DFT results

Formula & Symmetry & Functional & Volume [Å³/atom] \\
\hline
La2PdPtSn4 & Amm2, No. 38 & r2SCAN meta-GGA & 25.4 \\